compound, space group, system, method, remark, defect formation energy [eV]
BeZnTe2, "Pmc21, #26", "neutral Zn_Te (site 1 of 2), 32-atom cell, from the pure elements", SCAN+rVV10, doubtful: it includes the strain energy of another functional's geometry, 4.2
LuAl3C3, "P63/mmc, #194", "neutral v_Lu, 56-atom cell, from the pure elements", HSE, doubtful: it includes the strain energy of another functional's geometry, 7.8
TiTa2NbCo8, "Pmm2, #25", "neutral v_Co (site 1 of 4), 24-atom cell, from the pure elements", SevenNet-l3i5 (machine-learned potential), -, 1.5
Hf2TiNbN4, "I-4m2, #119", "neutral v_N (next to 3 Hf, 1 Nb and 2 Ti), 32-atom cell, from the pure elements", PET-OMat-S (machine-learned potential), -, 3.0
CoCl3 (cobalt(III) chloride), -, "neutral v_Co in a sheet, 32-atom cell, Cl-rich", r²SCAN, -, 2.5
CaTiP2O8, "C2/m, #12", "neutral v_P, 36-atom cell, from the pure elements", r2SCAN+D3(BJ)-ATM, doubtful: it includes the strain energy of another functional's geometry, 11.4
RuNiCu, "P3m1, #156", "neutral v_Ni, 27-atom cell, from the pure elements", r2SCAN+rVV10, -, 1.8
BaCuSi, "P213, #198", "neutral v_Si, 24-atom cell, from the pure elements", rev-vdW-DF2, doubtful: it includes the strain energy of another functional's geometry, 1.3
Ca3Ni6Cu2Al, "C2/m, #12", "neutral v_Ca (16-fold site), 36-atom cell, from the pure elements", HSE, doubtful: it includes the strain energy of another functional's geometry, 1.9
NbTi3O8, C2/m, "neutral O vacancy (site 2 of 3), 36-atom cell, from the pure elements", r2SCAN+rVV10, -, 6.0
CaLa3Se4, "Cmmm, #65", "neutral v_Se (next to 1 Ca and 5 La), 32-atom cell, from the pure elements", HSE, doubtful: it includes the strain energy of another functional's geometry, 4.7
Li2SO4 (lithium sulfate), "Cmcm, #63", "neutral v_S, 42-atom cell, from the pure elements", r2SCAN+rVV10, doubtful: it includes the strain energy of another functional's geometry, 9.5
La2AsSe, Pmmn, "neutral La vacancy (next to 2 As and 4 Se), 32-atom cell, from the pure elements", HSE, doubtful: it includes the strain energy of another functional's geometry, 3.1
Pb2CdSeTe2, C2/m, "neutral Pb vacancy (next to 1 Se and 5 Te), 36-atom cell, from the pure elements", GGA-PBEsol, doubtful, 1.7
La2Ir4GaAs3, "P-4m2, #115", "neutral v_La, 30-atom cell, from the pure elements", BEEF-vdW, doubtful: it includes the strain energy of another functional's geometry, 4.0
InGa7P2As6, Cmm2, "neutral In-on-Ga antisite (site 1 of 5), 32-atom cell, from the pure elements", r²SCAN, -, 0.3